First-principles data

Crystal	System	Functional	Remark	Result
low-cristobalite SiO2 (101) facet terminated by single silanols at 4.9/nm²	C atom (in C2H6ClO3Si; bonded to 3 H and Si) of the adsorbed product of the step O-SiMe2Cl* + O3 → O-SiMeCl(OOOMe)* (earlier: SiMe2Cl2 binds at O-H and loses Cl as HCl), at a coverage of 0.61/nm²	r2SCAN on r2SCAN+rVV10 geometries	the product may have lower forms	Bader effective charge of carbon in the ground state -0.80 e; Bader atomic charge q(C) in the core-hole final state, hole charge counted -1.45 e; core-hole-induced increase in the adsorbate's Bader electron count (overestimates CT) 0.08
bare Si(100), with buckled dimers (p(2×2))	C atom (bonded to 3 H and N; one of 4 alike) of intact adsorbed Zr(NEtMe)4, coverage 0.42 per nm²	r2SCAN on r2SCAN+rVV10 geometries	partly dissociated, with a bond stretched by over 18%	Bader effective charge of carbon in the ground state 0.36 e; Bader atomic charge q(C) in the core-hole final state, hole charge counted -0.79 e; core-hole-induced increase in the adsorbate's Bader electron count (overestimates CT) 0.28; range (max − min) of C 1s shifts over like atoms in the initial-state approximation 0.52 eV
bare Cu2O (111) substrate	C atom (bonded to 3 C and Ru; one of 2 alike) of intact adsorbed Ru(EtCp)2, at a coverage of 0.81/nm²	r2SCAN on r2SCAN+rVV10 geometries	another termination may be more stable; the surface is metastable, as it has a lower form; less sure, as electrons probably drifted into a level that the hole pulls down	Bader atomic charge q(C) in the core-hole final state, hole charge counted -1.18 e; core-hole-induced increase in the adsorbate's Bader electron count (overestimates CT) 0.19
clean C54-TiSi2(001)	C atom (bonded to 3 H and C; one of 8 alike) of intact adsorbed Ta(NtBu)(NEt2)3, at a coverage of 0.64/nm²	r2SCAN on r2SCAN+rVV10 geometries	the thin slab distorts; the surface is metastable, as it has a lower form; partly dissociated, with a bond stretched by over 18%; at best metastable, as a reacted form is lower; a bond of the surface opens	Bader effective charge of carbon in the ground state -0.04 e; range (max − min) of C 1s shifts over like atoms in the initial-state approximation 0.52 eV